{"compound": "single gas-phase pair of neutral Si and Rb atoms", "system": "zero of energy at infinitely separated atoms, lowest electronic state obtained", "method": "scalar-relativistic LDA", "remark": "not checked against measurements", "interaction energy (1.8 Å apart) [eV]": 4.761, "interaction energy (2 Å apart) [eV]": 1.984, "interaction energy (2.2 Å apart) [eV]": 0.586, "interaction energy (2.4 Å apart) [eV]": -0.620, "interaction energy (2.6 Å apart) [eV]": -1.316}